PBEsol (partly with r²SCAN force constants) + T-matrix and Boltzmann transport gives cobalt replacing silicon in 3C-carborundum (defect charge +1, conc. 1E20 cm-3, temp. 300 K, relaxation-time approx., w/o free-carrier scattering) (remark: the same calculation in r2SCAN missed its lab check on dopants that give free carriers; the defect's scattering is probably a little low; may not be converged in the phonon mesh; from a small supercell, whose images affect the defect strongly) a frequency below which phonons carry 50% of the heat of 3.2 THz and a phonon mean free path Λ corresponding to a normalized cumulative thermal conductivity of 50% of 980 nm.